HSE06 run on Mn3Co5Ni2 (space group P4/mmm, tetragonal), (110) face, 6.9 Å film (remark: not the ground state; doubtful: it includes the strain energy of another functional's geometry) finished: surface energy = 0.5 J/m²
r2SCAN run on K2PtCl6-type rubidium hexachlorohafnate, (111) face, 17.5 Å film finished: surface energy = 0.1 J/m²
HISS run on CaAg2SiSe4 (space group I222, orthorhombic), (100) face, 10.6 Å film (remark: doubtful: it includes the strain energy of another functional's geometry) finished: surface energy = 0.2 J/m²
EAM (force field) run on Ni3Cu4 (space group C2/m, monoclinic), (001) face, 15.6 Å film finished: surface energy = 1.8 J/m²
HSE06 run on W2RuIr4Cu (space group P3m1, trigonal), (11-20) face, 4.1 Å film (remark: doubtful: it includes the strain energy of another functional's geometry) finished: surface energy = 3.1 J/m²
r2SCAN+SOC run on Mo3Al8 (space group C2/m, monoclinic), (100) face, 9.0 Å film finished: surface energy = 2.4 J/m²
PET-OMat-S (machine-learned potential) run on Zr2W2C3 (space group R-3m, rhombohedral), (11-20) face, 4.7 Å film finished: surface energy = 2.9 J/m²
PBEsol run on Ca2LaCu (space group P4mm), (110) surface, 5.1 Å film finished: surface energy = 0.6 J/m²